Simulation summary

r2SCAN+rVV10 run on unsupported 8-cation-layer Hf0.5Zr0.5O2 (-111) slab cleaved from the monoclinic P21/c phase, alternating Hf/Zr layers, 4 substitution(s) of 2 F for one O per 44 Å² cell on each side (remark: not checked against measurements) finished: effective coordination number in cation layer 1 (counted from the surface, mean of both faces) = 6.65, effective coordination number in cation layer 2 (counted from the surface, mean of both faces) = 6.8, effective coordination number in cation layer 3 (counted from the surface, mean of both faces) = 6.7, effective coordination number in cation layer 4 (counted from the surface, mean of both faces) = 6.7